Computed values

Within DFT (r2SCAN), the (0 1 2) Er$_{2}$Au surface (No. 62) is found to have a surface energy σ of 1.31 J m⁻².

the (1 0 1) Ba$_{2}$Pd$_{5}$Sn$_{3}$ surface (No. 72) was studied in DFT (r2SCAN), where its surface energy σ equals 0.73 J m⁻².

The (211) surface of HfZrTc2 (Fm-3m) was studied in r2SCAN+rVV10, where its surface energy σ equals 2.94 J m⁻².

The (001) surface of Zr8N5 (P-4m2) was studied in DFT (r2SCAN), where its surface energy σ equals 1.66 J m⁻².

a (10-1)-oriented K8Ag8Bi7RhCl40 surface (No. 2) was studied in DFT (r2SCAN), where its surface energy σ equals 0.10 J m⁻².

the (2 0 -1) PdGa$_{15}$Ge$_{4}$Sb$_{8}$Te$_{4}$ surface (No. 8) was studied in r2SCAN+rVV10, where its surface energy σ equals 0.75 J m⁻².

the (0 1 0) BiTiNbO$_{6}$ surface (No. 33) was studied in DFT (r2SCAN), where its surface energy σ equals 0.77 J m⁻².

Within DFT (r2SCAN), the (11-24) CaLaIn surface (No. 194) is found to have a surface energy σ of 0.92 J m⁻².

Within DFT (r2SCAN), the (0001) surface of Tc3Co (P63/mmc) is found to have a surface energy σ of 2.62 J m⁻².

Within DFT-PBEsol, the (011) surface of Sr2CuGeSi2 (Fmmm) is found to have a surface energy σ of 1.02 J m⁻².

Within DFT (r2SCAN), the (1 0 0) La$_{2}$Pd$_{2}$Al surface (No. 15) is found to have a surface energy σ of 0.96 J m⁻².

Within DFT (r2SCAN), the (01-15) GaGeO$_{2}$ surface (No. 166) is found to have a surface energy σ of 0.67 J m⁻².

the (1 1 0) Y$_{2}$BC$_{2}$ surface (No. 139) was studied in r2SCAN+rVV10, where its surface energy σ equals 1.40 J m⁻².

the (10-12) La$_{3}$Sb$_{2}$P surface (No. 164) was studied in r2SCAN+rVV10, where its surface energy σ equals 0.70 J m⁻².

Within DFT (r2SCAN), the (21-30) ordered Hf$_{0.25}$Zr$_{0.75}$ surface (No. 191) is found to have a surface energy σ of 2.05 J m⁻².

the (1 1 -1) YCu$_{2}$O$_{4}$ surface (No. 15) was studied in DFT (r2SCAN) (remark: may be polar), where its surface energy σ equals 1.58 J m⁻².

The (011) surface of imiterite (Ag2HgS2) (P21/c) was studied in r2SCAN+rVV10, where its surface energy σ equals 0.48 J m⁻².

the (0 1 1) Nb$_{3}$SnH surface (No. 40) was studied in DFT (r2SCAN), where its surface energy σ equals 1.99 J m⁻².

Within r2SCAN+rVV10, the (1 -1 0) Si$_{24}$TeSe$_{47}$ surface (No. 1) is found to have a surface energy σ of 0.12 J m⁻².

The (001) surface of Nb3Al (Cmcm) was studied in DFT (r2SCAN), where its surface energy σ equals 2.27 J m⁻².

Within DFT (r2SCAN), the (2 1 3) La$_{7}$YAg$_{8}$O$_{16}$ surface (No. 2) is found to have a surface energy σ of 0.58 J m⁻².

The (010) surface of Zn2InPN4 (Pc) was studied in DFT (r2SCAN), where its surface energy σ equals 1.50 J m⁻².

Within r2SCAN+rVV10, the (02-21) surface of Dy2SeS (R3m) is found to have a surface energy σ of 1.34 J m⁻².

Within DFT (r2SCAN), the (100) surface of Ho2MgGe2 (P4/mbm) is found to have a surface energy σ of 1.30 J m⁻².

the (0 0 1) Ba$_{2}$CdAs$_{2}$ surface (No. 36) was studied in r2SCAN+rVV10 (remark: may be polar), where its surface energy σ equals 0.74 J m⁻².

Within DFT (r2SCAN), the (0 0 1) CsTl$_{3}$Se$_{2}$ surface (No. 12) is found to have a surface energy σ of 0.17 J m⁻².

Within DFT-PBEsol, the (1 1 2) orthorhombic trichromium dicarbide surface (spin polarisation off) is found to have a surface energy σ of 3.15 J m⁻².

the (1 1 0) ordered CuIn$_{0.5}$Ga$_{0.5}$Te$_{2}$ surface (No. 82) was studied in DFT (r2SCAN), where its surface energy σ equals 0.36 J m⁻².

Within DFT (r2SCAN), the (1 1 2) YAgSb$_{2}$ surface (No. 129) is found to have a surface energy σ of 0.72 J m⁻².

Within DFT (r2SCAN), the (10-12) T2-MgAl$_{2}$C$_{2}$ surface (No. 164) is found to have a surface energy σ of 1.75 J m⁻².

The (100) surface of V4Ni2N (Fd-3m) was studied in DFT (r2SCAN), where its surface energy σ equals 3.09 J m⁻².

Within r2SCAN+rVV10, the (2 1 0) ZrTaN surface (No. 129) is found to have a surface energy σ of 2.66 J m⁻².